With HSE06, we obtain for Al on Hf's site next to La on Hf's site in HfO2 in Pca21 (remark: the host may rearrange around Al_Hf–La_Hf(0)) a binding energy (positive if they attract) (between neutral defects) of 1.61 eV.
With HSE06, we obtain for Ga on Zr's site next to Sr on Zr's site in monoclinic ZrO2 in P21/c (remark: the host may rearrange around Ga_Zr–Sr_Zr(-1); the host may rearrange around Sr_Zr(0)) a binding energy (positive if they attract) (Ga_Zr(-1) + Sr_Zr(0) → Ga_Zr–Sr_Zr(-1)) of 1.44 eV.
Calculations on the complex formed by a Si substitutional on Ga and a Zn substitutional on Ga in monoclinic Ga2O3 with PBE0 yield a binding energy (positive if they attract) (Si_Ga(+1) + Zn_Ga(0) → Si_Ga–Zn_Ga(+1)) of 0.28 eV and a binding energy (positive if they attract) (Si_Ga(+1) + Zn_Ga(-1) → Si_Ga–Zn_Ga(0)) of 0.54 eV.
Calculations on O on C's site next to P on Si's site in 3C-SiC in F-43m with HSE06 yield a binding energy (positive if they attract) (Fermi level at the valence band's top) of -1.69 eV, a binding energy (positive if they attract) (Fermi level at mid-gap) of -0.80 eV, a binding energy (positive if they attract) (Fermi level at the conduction band's bottom) of 1.07 eV and a binding energy (positive if they attract) (between neutral defects) of 1.07 eV.